{"formula": "Ba2LaTaO6", "sg": "C2/m", "xc": "r2SCAN meta-GGA", "E_f [eV/atom]": -3.4}
{"formula": "Sn₃H₁₂GaN", "sg": "R3m", "xc": "PBEsol+D3(BJ)", "remark": "doubtful: it includes the strain energy of another functional's geometry", "E_f [eV/atom]": 0.2}
{"formula": "Ta₂MoB₄", "sg": "Immm", "xc": "RPA@r2SCAN", "E_f [eV/atom]": -0.6}
{"formula": "Ti2PtSi2", "sg": "Immm", "xc": "DFT-LDA", "E_f [eV/atom]": -0.9}
{"formula": "Hf4O", "sg": "Pm-3m", "xc": "DFT-LDA", "E_f [eV/atom]": -1.3}
{"formula": "BaLu2Se3", "sg": "P-3m1", "xc": "HSE06 hybrid DFT", "E_f [eV/atom]": -1.9}
{"formula": "Ga₄AlP₃NSb", "sg": "Cm", "xc": "HSE06 hybrid DFT", "E_f [eV/atom]": -0.4}
{"formula": "CoPt7", "sg": "Fm-3m", "xc": "PET-OMat-S (machine-learned potential)", "E_f [eV/atom]": 0.0}
{"formula": "FrNiH", "sg": "Cmcm", "xc": "r2SCAN meta-GGA", "E_f [eV/atom]": 0.1}
{"formula": "Al₅N₂As₃", "sg": "R3m", "xc": "r2SCAN meta-GGA", "E_f [eV/atom]": -0.6}
{"formula": "Y₃AuAl₃Ge₂", "sg": "P-62m", "xc": "PET-MAD-S 1.6 (machine-learned potential)", "E_f [eV/atom]": -0.8}
{"formula": "Lu₂AsO₂", "sg": "I4/mmm", "xc": "SevenNet-l3i5 (machine-learned potential)", "E_f [eV/atom]": -2.8}
{"formula": "Mg₃Zn₂S₃Se₂", "sg": "Cm", "xc": "DFT (PBEsol)", "E_f [eV/atom]": -1.1}
{"formula": "Al₄P₃As", "sg": "I-42m", "xc": "PET-OMat-S (machine-learned potential)", "E_f [eV/atom]": -0.6}
{"formula": "CdHgZn₂Se₃Te", "sg": "P1", "xc": "PET-MAD-S 1.6 (machine-learned potential)", "E_f [eV/atom]": -0.6}
{"formula": "BaPtGa₃", "sg": "I4mm", "xc": "HSE06 hybrid DFT", "E_f [eV/atom]": -0.7}
{"formula": "Ca₂Rh₃Cd", "sg": "R-3m", "xc": "rVV10", "E_f [eV/atom]": -0.4}
{"formula": "Cu₂CdIn₂Se₅", "sg": "Cm", "xc": "r2SCAN meta-GGA", "E_f [eV/atom]": -0.6}
{"formula": "GaB₂N₂P", "sg": "I-4m2", "xc": "DFT (PBEsol)", "E_f [eV/atom]": -0.4}
{"formula": "CoNiAs", "sg": "P-62m", "xc": "AM05", "E_f [eV/atom]": -0.2}
{"formula": "YPd2P2", "sg": "P4/mmm", "xc": "r2SCAN meta-GGA", "E_f [eV/atom]": -1.0}
{"formula": "BaAg2Sn3", "sg": "P6/mmm", "xc": "MACE-MPA-0 (machine-learned potential)", "E_f [eV/atom]": -0.3}
{"formula": "Sc3IrIn2Al3", "sg": "P-62m", "xc": "rSCAN", "remark": "doubtful: it includes the strain energy of another functional's geometry", "E_f [eV/atom]": -0.7}
{"formula": "Li2CaThTe4", "sg": "P2/m", "xc": "HSE06 hybrid DFT", "E_f [eV/atom]": -1.4}